First-principles data

[r2SCAN meta-GGA] cubic Cs2GeH6 [Fm-3m]: mean electron mass = 0.42 electron masses
[DFT-LDA] rhombohedral Ca2AsCl [R-3m]: mean electron mass = 0.41 electron masses
[GGA-PBEsol] tetragonal ScInN2 [P4/nmm]: mean electron mass = 0.29 electron masses
[revPBE] rock-salt barium telluride [Fm-3m], (001)-plane biaxial strain: +2%, cell clamped out of plane (remark: doubtful): mean electron mass = 0.29 electron masses
[GGA-PBEsol] KLaS2 [R-3m]: mean electron mass = 0.66 electron masses
[GGA-PBEsol] SrGaSiH [P3m1] (remark: doubtful: the gap is so narrow that the bands may be inverted): mean electron mass = 0.29 electron masses
[GGA-PBEsol] K2Te [Fm-3m], -1% biaxial strain in the (001) plane: mean electron mass = 0.29 electron masses
[optB88-vdW] AlBN2 [P-4m2], +2% biaxial strain in the (110) plane (remark: doubtful): mean electron mass = 0.42 electron masses
[GGA-PBE] monoclinic Cu3AlIn2O6 [C2/m]: mean electron mass = 0.54 electron masses
[r2SCAN meta-GGA] hexagonal sodium antimonide [P6_3/mmc], (0001)-plane biaxial strain: +2%, cell clamped out of plane: mean electron mass = 0.11 electron masses
[mBJ] wurtzite zinc selenide, pressure: 2 GPa: mean electron mass = 0.20 electron masses [lab value: ZnSe (F-43m) at ambient pressure: electron mass = 0.14 m_e (298 K)]
[revPBE] tetragonal AlB2N3 [I-4m2], (001)-plane biaxial strain: +1.6%, cell clamped out of plane: mean electron mass = 0.40 electron masses
[DFT-LDA] cubic Li4I3Br [Pm-3m]: mean electron mass = 0.32 electron masses
[GGA-PBEsol] defect chalcopyrite mercury gallium selenide: mean electron mass = 0.10 electron masses
[GGA-PBE] rhombohedral Sc2InAlN4 [R3m]: mean electron mass = 0.44 electron masses
[GGA-PBEsol] In2GaAlAs4 [P-42m] (remark: doubtful: the gap is so narrow that the bands may be inverted): mean electron mass = 0.02 electron masses
[DFT-LDA] α-Zr2N2S: mean electron mass = 0.42 electron masses
[AM05] rutile SnO2 [P42/mnm], +3% biaxial strain in the (001) plane: mean electron mass = 0.19 electron masses [lab value: unstrained SnO2 (P42/mnm): electron mass = 0.3 m_e (density-of-states)]
[LAK] cubic magnesium orthosilicate [Fd-3m], +0.8% [001] uniaxial strain: mean electron mass = 0.40 electron masses
[optB88-vdW] rock-salt lithium chloride [Fm-3m]: mean electron mass = 0.41 electron masses
[r2SCAN meta-GGA] half-Heusler ZrCoSb [F-43m], on the lattice of ZrCoBi: mean electron mass = 1.72 electron masses
[r2SCAN meta-GGA] hexagonal KSnP [P6_3mc]: mean electron mass = 0.34 electron masses
[DFT-LDA] YGaN2 [P3m1], -1.5% biaxial strain in the (11-20) plane: mean electron mass = 0.15 electron masses
[optB88-vdW] tetragonal InAlP2 [P-4m2]: mean electron mass = 0.14 electron masses
[WC] rhombohedral InBPSb [R3m], (0001) in-plane biaxial strain of -1.5% (remark: doubtful: the gap is so narrow that the bands may be inverted): mean electron mass = 0.31 electron masses
[RPBE] Sr2ZnN2 [I4/mmm], +0.75% biaxial strain in the (001) plane: mean electron mass = 0.35 electron masses
[GGA-PBEsol] cubic boron arsenide, pressure: 7.5 GPa: mean electron mass = 0.29 electron masses
[TPSS] Ba2BeN2 [I4/mmm] (remark: doubtful): mean electron mass = 0.46 electron masses
[DFT-LDA] tetragonal LiBeSb [P4/nmm] (remark: doubtful): mean electron mass = 0.66 electron masses
[GGA-PBE] rhombohedral Al4C3 [R-3m], at 5 GPa: mean electron mass = 0.35 electron masses
[GGA-PBEsol] 3C-silicon carbide [F-43m], (110) in-plane biaxial strain of +3%: mean electron mass = 0.29 electron masses [lab value: unstrained SiC (3C, F-43m): electron mass = 0.32 m_e (conductivity)]
[GLLB-SC] rock-salt SrO [Fm-3m]: mean electron mass = 0.58 electron masses [lab value: electron mass = 0.77 m_e (polaron, Hall mobility)]